We ran SOGGA on tetragonal LaAu2Cd2 (I4/mmm, tetragonal) and found that its density of states within about 0.2 eV of the Fermi level is 0.501 states/eV per atom.

We ran optPBE-vdW on tetragonal TiAlSe (P4/nmm, tetragonal) (lattice fixed to that of ZrAlSe) and found that its density of states within about 0.2 eV of the Fermi level is 0.761 states/eV per atom.

When Cu3AuZn4 (P4/mmm) (on the lattice of Pt3AuZn4) is calculated with r2SCAN+SOC, the density of states within about 0.2 eV of the Fermi level is 0.271 states/eV per atom.

We ran HSE12s+SOC on Ti4In3 (P6/mmm) and found that its density of states within about 0.2 eV of the Fermi level is 0.368 states/eV per atom.

We ran PBEsol on hexagonal TiNiGa (P-62m, hexagonal) and found that its density of states within about 0.2 eV of the Fermi level is 0.662 states/eV per atom.

We ran mBEEF on Si5C (I-4m2) (at 2.5 GPa) and found that its density of states within about 0.2 eV of the Fermi level is 0.031 states/eV per atom.

We ran LDA on orthorhombic Au3Zn (Cmmm, orthorhombic) (lattice fixed to that of Au3Ag) and found that its density of states within about 0.2 eV of the Fermi level is 0.258 states/eV per atom.

We ran r2SCAN on BeHgGe2As4 (I-42m) and found that its density of states within about 0.2 eV of the Fermi level is 0.044 states/eV per atom.

We ran HSE06 on CaMgAgLa (F-43m) and found that its density of states within about 0.2 eV of the Fermi level is 0.661 states/eV per atom, its mean Fermi velocity is 4.129 10⁵ m/s, its shear modulus (Hill average) is 18.47 GPa, its Young's modulus (Hill average) is 47.25 GPa, its elastic constant C11 is 54.48 GPa and its elastic constant C12 is 26.32 GPa.

We ran r2SCAN+SOC on tetragonal LaPt2Cd2 (I4/mmm, tetragonal) (lattice fixed to that of LaPt2Sn2) and found that its density of states within about 0.2 eV of the Fermi level is 0.631 states/eV per atom.

We ran HSE06 on Ti4AuCu (P4/mmm) (on the lattice of Ti4NiCu) and found that its density of states within about 0.2 eV of the Fermi level is 0.345 states/eV per atom.

We ran AM05 on rhombohedral Sn3Si4C3 (R3m, rhombohedral) ((0001) biaxial strain, ε = +3%) (remark: doubtful) and found that its density of states within about 0.2 eV of the Fermi level is 0.135 states/eV per atom.

We ran r2SCAN on tetragonal LaRu2Ge2 (I4/mmm, tetragonal) (lattice fixed to that of LaCo2Ge2) and found that its density of states within about 0.2 eV of the Fermi level is 0.548 states/eV per atom.

When trigonal Zr2N (P-31m, trigonal) is calculated with rev-vdW-DF2, the density of states within about 0.2 eV of the Fermi level is 0.896 states/eV per atom.

When trigonal PtPbAsO6 (P312, trigonal) is calculated with optB88-vdW, the density of states within about 0.2 eV of the Fermi level is 0.399 states/eV per atom.

We ran PBEsol on cubic LuAg2In (Fm-3m, cubic) (lattice fixed to that of ScAg2In) and found that its density of states within about 0.2 eV of the Fermi level is 0.323 states/eV per atom, its mean Fermi velocity is 7.720 10⁵ m/s, its Drude plasma energy (mean over directions) is 5.272 eV and its resistivity times mean free path, ρλ (mean over directions) is 14.13 10⁻¹⁶ Ω m².

We ran PBEsol on tetragonal Nb4Mn (I4/m, tetragonal) and found that its density of states within about 0.2 eV of the Fermi level is 0.881 states/eV per atom, its shear modulus (Hill average) is 46.51 GPa, its Young's modulus (Hill average) is 129.4 GPa, its elastic constant C11 is 263.8 GPa, its elastic constant C12 is 179.1 GPa and its elastic constant C13 is 146.9 GPa.

We ran r2SCAN on tetragonal Mo6IrCu (P4/mmm, tetragonal) and found that its density of states within about 0.2 eV of the Fermi level is 0.728 states/eV per atom.

We ran HSE12 on tetragonal NbVCu2Ge4 (P4mm, tetragonal) and found that its density of states within about 0.2 eV of the Fermi level is 0.112 states/eV per atom.

We ran HSE06 on tetragonal YRu2P2 (I4/mmm, tetragonal) and found that its density of states within about 0.2 eV of the Fermi level is 0.267 states/eV per atom.

When hexagonal BaPt3Ge2 (P6/mmm, hexagonal) is calculated with OFR2 (remark: doubtful), the density of states within about 0.2 eV of the Fermi level is 0.590 states/eV per atom.

We ran OFR2 on rhombohedral BaCu2Ni (R3m, rhombohedral) and found that its density of states within about 0.2 eV of the Fermi level is 0.559 states/eV per atom and its mean Fermi velocity is 4.778 10⁵ m/s.

When rhombohedral Hf2S3 (R-3m, rhombohedral) is calculated with LDA, the density of states within about 0.2 eV of the Fermi level is 0.267 states/eV per atom.

When cubic CrAg3S4 (P-43m, cubic) (lattice fixed to that of CrAg3Se4) is calculated with HSE06, the density of states within about 0.2 eV of the Fermi level is 0.557 states/eV per atom, the spin polarisation near the Fermi level is 8.38 % and the largest spin moment on one atom is 2.138 μB.

We ran BEEF-vdW on hexagonal Cu3Al5 (P-6m2, hexagonal) (lattice fixed to that of Ag3Al5) and found that its density of states within about 0.2 eV of the Fermi level is 0.366 states/eV per atom.

When tetragonal Y2AuIn (P4/mmm, tetragonal) is calculated with r2SCAN+rVV10+SOC, the density of states within about 0.2 eV of the Fermi level is 0.518 states/eV per atom.

When rhombohedral Ba2CuZn (R3m, rhombohedral) is calculated with r2SCAN+SOC, the density of states within about 0.2 eV of the Fermi level is 0.866 states/eV per atom and the mean Fermi velocity is 3.705 10⁵ m/s.

When monoclinic HfSnSe2Te2 (Pm, monoclinic) is calculated with optB88-vdW, the density of states within about 0.2 eV of the Fermi level is 0.300 states/eV per atom.

When trigonal In2GaNSb2 (P3m1, trigonal) ((11-20) biaxial strain, ε = +3%) is calculated with r2SCAN (remark: doubtful: the average over energy may be far from the value at the Fermi level itself, and can even change the other way), the density of states within about 0.2 eV of the Fermi level is 0.193 states/eV per atom.

We ran r2SCAN on monoclinic MoAlOCl4 (C2, monoclinic) (lattice fixed to that of MoTlOCl4) and found that its density of states within about 0.2 eV of the Fermi level is 0.079 states/eV per atom, its spin polarisation near the Fermi level is 100 % and its largest spin moment on one atom is 1.910 μB.

When orthorhombic TaVGa (Imma, orthorhombic) is calculated with PBEsol, the density of states within about 0.2 eV of the Fermi level is 0.733 states/eV per atom, the shear modulus (Hill average) is 107.8 GPa, the Young's modulus (Hill average) is 273.1 GPa, the Poisson's ratio (Hill average) is 0.267, the longitudinal speed of sound in a polycrystal is 5.486 km/s and the transverse speed of sound in a polycrystal is 3.094 km/s.

When rhombohedral CuGeAsTe (R3m, rhombohedral) is calculated with WC, the density of states within about 0.2 eV of the Fermi level is 0.299 states/eV per atom and the mean Fermi velocity is 4.525 10⁵ m/s.